First-principles data

Task: estimate the optB86b-vdW on r2SCAN geometries result for vacancy-mediated migration of rhenium in AlTi2N in P63/mmc (on Al's site, paired with a vacancy of Al) (remark: not checked against measurements).
Answer: solute–vacancy binding energy (positive = attractive) 0.02 eV

Task: estimate the optB86b-vdW on r2SCAN geometries result for vacancy-mediated migration of lanthanum in MoC in P-6m2 (on Mo's site, paired with a vacancy of Mo) (remark: not checked against measurements; the host rearranges differently round the pair and the lone vacancy).
Answer: solute–vacancy binding energy (positive = attractive) 2.80 eV

Q: What does RPBE on r2SCAN geometries give for vacancy-mediated migration of scandium in Al2Au in Fm-3m (on Al's site, paired with a vacancy of Al) (remark: not checked against measurements)?
A: The solute–vacancy binding energy (positive = attractive) is 0.11 eV.

Task: estimate the PBEsol on r2SCAN geometries result for Cd migration by the vacancy mechanism in HfC in Fm-3m (on Hf's site, paired with a vacancy of Hf) (remark: not checked against measurements; a lower resting form isn't counted).
Answer: solute–vacancy binding energy (positive = attractive) 2.43 eV

Task: estimate the PBEsol on r2SCAN geometries result for vacancy-mediated migration of lithium in ZrB2 in P6/mmm (on Zr's site, paired with a vacancy of Zr) (remark: not checked against measurements; may not be converged with the cell's size; a lower, disordered structure isn't counted).
Answer: solute–vacancy binding energy (positive = attractive) -0.50 eV

Task: estimate the RPBE on r2SCAN geometries result for vacancy-mediated migration of iron in MoP in P-6m2 (on P's site, paired with a vacancy of P) (remark: not checked against measurements).
Answer: solute–vacancy binding energy (positive = attractive) 0.00 eV

Task: estimate the optB86b-vdW on r2SCAN geometries result for vacancy-mediated migration of yttrium in NbB2 in P6/mmm (on Nb's site, paired with a vacancy of Nb) (remark: not checked against measurements).
Answer: solute–vacancy binding energy (positive = attractive) 0.03 eV

Q: What does r2SCAN meta-GGA give for vacancy-mediated migration of tin in AlNi in Pm-3m (starting from Sn on Ni's site and a vacancy of Ni, whose lowest pair has Sn moved to Al's site) (remark: not checked against measurements; the host rearranges differently round the pair and the lone vacancy)?
A: The solute–vacancy binding energy (positive = attractive) is 0.72 eV.

Task: estimate the PBEsol on r2SCAN geometries result for vacancy-mediated migration of rhodium in HfB2 in P6/mmm (on Hf's site, paired with a vacancy of Hf) (remark: not checked against measurements; may not be converged with the cell's size).
Answer: solute–vacancy binding energy (positive = attractive) 0.48 eV

Task: estimate the PBEsol on r2SCAN geometries result for vacancy-mediated migration of platinum in Ni3Si in Pm-3m (on Ni's site, paired with a vacancy of Ni) (remark: not checked against measurements).
Answer: solute–vacancy binding energy (positive = attractive) 0.21 eV

Q: What does r2SCAN meta-GGA give for Ir migration by the vacancy mechanism in NbAl3 in I4/mmm (on Al's site, paired with a vacancy of Al) (remark: not checked against measurements)?
A: The solute–vacancy binding energy (positive = attractive) is -0.18 eV.

Task: estimate the r2SCAN meta-GGA result for vacancy-mediated migration of gallium in TiRu in Pm-3m (on Ru's site, paired with a vacancy of Ru) (remark: not checked against measurements).
Answer: solute–vacancy binding energy (positive = attractive) 0.09 eV

Q: What does optB86b-vdW on r2SCAN geometries give for vacancy-mediated migration of indium in Ni2Si in Pnma (on Ni's site, paired with a vacancy of Ni, axes b < a < c) (remark: not checked against measurements)?
A: The solute–vacancy binding energy (positive = attractive) is 0.41 eV.

Q: What does RPBE on r2SCAN geometries give for Ni migration by the vacancy mechanism in RhSi in Pnma (on Si's site, paired with a vacancy of Si, axes b < a < c) (remark: not checked against measurements)?
A: The solute–vacancy binding energy (positive = attractive) is 0.16 eV.

Task: estimate the optB86b-vdW on r2SCAN geometries result for vacancy-mediated migration of calcium in AlRh in Pm-3m (on Al's site, paired with a vacancy of Al) (remark: not checked against measurements).
Answer: solute–vacancy binding energy (positive = attractive) -0.05 eV

Task: estimate the optB86b-vdW on r2SCAN geometries result for Os migration by the vacancy mechanism in IrSi in Pnma (on Ir's site, paired with a vacancy of Ir, axes b < a < c) (remark: not checked against measurements).
Answer: solute–vacancy binding energy (positive = attractive) 0.07 eV

Task: estimate the r2SCAN meta-GGA result for vacancy-mediated migration of potassium in AlMo3 in Pm-3n (on Mo's site, paired with a vacancy of Mo) (remark: not checked against measurements).
Answer: solute–vacancy binding energy (positive = attractive) 2.75 eV

Task: estimate the PBEsol on r2SCAN geometries result for vacancy-mediated migration of iridium in Al3Ru2 in I4/mmm (on Al's site, paired with a vacancy of Al) (remark: not checked against measurements; the host rearranges differently round the pair and the lone vacancy; in the lowest pair an atom of Ru has filled the Al vacancy and left its own site empty).
Answer: solute–vacancy binding energy (positive = attractive) 0.83 eV

Task: estimate the PBEsol on r2SCAN geometries result for vacancy-mediated migration of gold in NbC in Fm-3m (on C's site, paired with a vacancy of C) (remark: not checked against measurements; the ideal crystal is unstable in this method).
Answer: solute–vacancy binding energy (positive = attractive) 0.01 eV

Task: estimate the PBEsol on r2SCAN geometries result for Ti migration by the vacancy mechanism in OsAl in Pm-3m (starting from Ti on Os's site and a vacancy of Os, whose lowest pair has Ti moved to Al's site) (remark: not checked against measurements; the host rearranges differently round the pair and the lone vacancy).
Answer: solute–vacancy binding energy (positive = attractive) 0.56 eV

Q: What does optB86b-vdW on r2SCAN geometries give for vacancy-mediated migration of palladium in AlIr in Pm-3m (on Al's site, paired with a vacancy of Al) (remark: not checked against measurements; may not be converged with the cell's size)?
A: The solute–vacancy binding energy (positive = attractive) is -0.34 eV.

Task: estimate the r2SCAN meta-GGA result for vacancy-mediated migration of bismuth in NiSi2 in Fm-3m (on Si's site, paired with a vacancy of Si) (remark: not checked against measurements).
Answer: solute–vacancy binding energy (positive = attractive) 0.94 eV

Task: estimate the RPBE on r2SCAN geometries result for Pd migration by the vacancy mechanism in ZrC in Fm-3m (on Zr's site, paired with a vacancy of Zr) (remark: not checked against measurements).
Answer: solute–vacancy binding energy (positive = attractive) 2.71 eV

Task: estimate the RPBE on r2SCAN geometries result for vacancy-mediated migration of gold in Mo2C in Pbcn (on Mo's site, paired with a vacancy of Mo, axes a < c < b) (remark: not checked against measurements).
Answer: solute–vacancy binding energy (positive = attractive) 0.53 eV

Q: What does PBEsol on r2SCAN geometries give for vacancy-mediated migration of calcium in Ta in Im-3m (on Ta's site, paired with a vacancy of Ta) (remark: not checked against measurements; may not be converged with the cell's size)?
A: The solute–vacancy binding energy (positive = attractive) is 1.12 eV.

Task: estimate the r2SCAN meta-GGA result for K migration by the vacancy mechanism in TaC in Fm-3m (on Ta's site, paired with a vacancy of Ta) (remark: not checked against measurements).
Answer: solute–vacancy binding energy (positive = attractive) -0.13 eV

Q: What does PBEsol on r2SCAN geometries give for vacancy-mediated migration of hafnium in V2N in P-31m (on V's site, paired with a vacancy of V) (remark: not checked against measurements)?
A: The solute–vacancy binding energy (positive = attractive) is 0.24 eV.

Q: What does RPBE on r2SCAN geometries give for Cd migration by the vacancy mechanism in TiN in Fm-3m (on N's site, paired with a vacancy of N) (remark: not checked against measurements)?
A: The solute–vacancy binding energy (positive = attractive) is 0.06 eV.

Q: What does r2SCAN meta-GGA give for vacancy-mediated migration of magnesium in Al2Pt in Fm-3m (on Al's site, paired with a vacancy of Al) (remark: not checked against measurements)?
A: The solute–vacancy binding energy (positive = attractive) is 0.07 eV.

Task: estimate the RPBE on r2SCAN geometries result for Nb migration by the vacancy mechanism in MoN in Pnma (on Mo's site, paired with a vacancy of Mo, axes b < c < a) (remark: not checked against measurements; the perfect host can distort, which makes this less sure).
Answer: solute–vacancy binding energy (positive = attractive) 0.19 eV

Q: What does r2SCAN meta-GGA give for vacancy-mediated migration of antimony in Ti5Si3 in P63/mcm (starting from Sb on Ti's site and a vacancy of Ti, whose lowest pair has Sb moved to Si's site) (remark: not checked against measurements; the host rearranges differently round the pair and the lone vacancy)?
A: The solute–vacancy binding energy (positive = attractive) is 0.43 eV.

Task: estimate the r2SCAN meta-GGA result for vacancy-mediated migration of scandium in Nb2N in P-31m (on Nb's site, paired with a vacancy of Nb) (remark: not checked against measurements).
Answer: solute–vacancy binding energy (positive = attractive) -0.03 eV